DFT results

DD-PBE0 on HSE06 geometries gives Mo in an interstitial position (Mo$_{i}$) in Si (charge +1, spin 1/2, about C3v symmetry, nucleus: Si with 4 Si at 2.35 to 2.46 Å and 1 Mo at 2.72 Å, 2.72 Å from the atom with the most spin, mean of 3 alike) (remark: sensitive to the k-mesh) a Voronoi atomic spin population ρ of 0.058 electrons.
HSE06 predicts that the H-Mg pair (H$_{i}$–Mg$_{Si}$) in 4H-SiC (4H polytype, charge 0, spin 1/2, on the quasi-cubic site of Si, about C1 symmetry, nucleus: Si with 4 C at 1.85 to 1.89 Å, 1.85 Å from the atom with the most spin, the lower in isotropic coupling's size of 2 such) has a Voronoi atomic spin population ρ of 0.000 electrons, an atomic s spin population ρ$_{s}$ (PAW sphere) of -0.003 electrons, a PAW-sphere p spin population of the atom of -0.007 electrons and a d-orbital spin population in the atom's PAW sphere of 0.008 electrons.
r2SCAN on HSE06 geometries gives interstitial Fe in monoclinic HfO2 [P21/c] (charge -1, spin 1/2, about C1 symmetry, nucleus: Hf with 7 O at 2.05 to 2.30 Å and 1 Fe at 2.62 Å, 2.62 Å from the atom with the most spin) a Voronoi atomic spin population ρ of -0.058 electrons.